{"compound": "RbAuF4", "space_group": "I4/mcm", "system": "holes", "method": "r2SCAN with spin–orbit coupling", "remark": "The holes are so heavy that they may hop rather than move in bands, which the calculation assumes", "peak thermoelectric power factor per relaxation time at room temperature [×10¹⁰ W/(m K² s)]": 8.1, "peak thermoelectric power factor per relaxation time at 600 K [×10¹⁰ W/(m K² s)]": 5.5, "peak thermoelectric power factor per relaxation time at 900 K [×10¹⁰ W/(m K² s)]": 4.0}